BaTeSe2 (C2/c), point defect V_Ba^{0}, vs. pure elements, 32 atoms/cell
functional: PET-MAD-S 1.6 (machine-learned potential)
formation energy: 5.9 eV

Fe4Zn3, (001)-oriented slab, film thickness ~10 Å, {100}-oriented with respect to the parent cubic axes
functional: PBEsol+DMFT
largest lasting moment of a d shell in the paramagnet: 1.531 μB
largest instantaneous moment of a d shell: 2.194 μB
mass enhancement of the quasiparticles: 3.184

La2PtN2 (001) surface (I4/mmm), film thickness 12.6 Å
functional: r2SCAN
surface energy: 1.4 J/m²

Ta2Sn3Se10 (P-1), neutral Se-on-Sn antisite (site 2 of 2), 30-atom cell, from the pure elements
functional: GAM
remark: doubtful: it includes the strain energy of another functional's geometry
formation energy: 1.6 eV

Cu2GeS3 (Imm2)
functional: PBEsol
density of states within about 0.4 eV of the Fermi level: 0.139 states/eV per atom

Sn3Ge3Se4Te2 (Cm), point defect I_Te (next to 4 Ge and 2 Sn), on 1 of 6 sublattice sites
functional: BLYP
remark: doubtful: it includes the strain energy of another functional's geometry
substitution energy: 0.6 eV

BaAl2O4 (P6322), Pb substituting for Al, 8.33% Pb
functional: PBEsol
net spin moment of the cell: 1 μB
largest spin moment on one atom: 0.182 μB

TiPd7 (100) surface (I4/mmm), film thickness 5.8 Å
functional: PBEsol
work function: 4.9 eV

BaOsCoO6 (P312)
functional: HSE06
net magnetic moment: 0.1 μB per atom

Ru4Ir4Co (100) surface (I4/mmm), film thickness 8.0 Å
functional: PBEsol
mean distance to the nearest neighbour: 2.550 Å
distance between the film's outermost nuclei: 6.477 Å
shortest distance between two atoms: 2.518 Å

Al2B5N7 (R3m), point defect C_N (site 4 of 7), C doping level: 3.57%
functional: r2SCAN
lattice constant a: 2.722 Å
lattice constant c: 47.06 Å
mean distance from the doped site to its 3 nearest neighbours: 1.664 Å
change in volume per atom: 0.459 %

Sc4Os7Ge6 (Im-3m), Ta substituting for Sc, 1 in 8
functional: SOGGA
density of states within about 0.4 eV of the Fermi level: 0.637 states/eV per atom

Sr2Ag3In4Sn (P-4m2), point defect Sn_In^{0} (site 1 of 3), calculated in a cell of 30 atoms
functional: HSE06
density of states within about 0.4 eV of the Fermi level: 0.332 states/eV per atom

AgCd2GaO4 (100) surface (I-42m), film thickness 5.1 Å
functional: r2SCAN
calculated smallest direct gap: 1.185 eV

YPd2Au8 (C2/m), (100) surface, 7.2 Å film
functional: r2SCAN
remark: doubtful
density of states within about 0.2 eV of the Fermi level: 0.388 states/eV per atom

YFe4As2 (P42/mnm), Ge substituting for As, 1 in 8
functional: LDA
remark: doubtful
net spin moment of the cell: 27.65 μB

TiCoNiZn (F-43m), point defect Zn_Ti^{0}, vs. pure elements, 32 atoms/cell
functional: r2SCAN
formation energy: 1.0 eV

ordered Ba0.5Ca0.5Te2 (P4/nbm)
functional: HSE06
calculated smallest direct gap: 1.517 eV

IrCoGe4 (P4/mmm)
functional: BLYP
remark: doubtful: it includes the strain energy of another functional's geometry
formation energy: 0.1 eV per atom

PdO2F2 (P-1), neutral F vacancy (site 2 of 2), 30-atom cell
functional: B3LYP
calculated widest gap near the Fermi level: 1.785 eV
calculated gap between filled and empty levels: 1.785 eV
net spin moment of the cell: 1 μB
largest spin moment on one atom: 0.464 μB

Mg2PdAl (P6_3/mmc)
functional: PBEsol
density of states within about 0.2 eV of the Fermi level: 0.322 states/eV per atom
shear modulus (Hill average): 43.71 GPa
Young's modulus (Hill average): 111.1 GPa
elastic constant C11: 151.9 GPa
elastic constant C12: 71.20 GPa
elastic constant C13: 46.19 GPa

AlB2-type ZrB2, substitutional vanadium on the Zr site, on 1 of 8 sublattice sites
functional: rev-vdW-DF2
density of states within about 0.4 eV of the Fermi level: 0.181 states/eV per atom

NiCuIn3 (P3m1), neutral Cu-on-Ni antisite, 30-atom cell
functional: optPBE-vdW
density of states within about 0.4 eV of the Fermi level: 0.296 states/eV per atom

RaCd2P2 (P-3m1), (11-20) surface, 4.4 Å film
functional: BEEF-vdW
ionization potential: 4.1 eV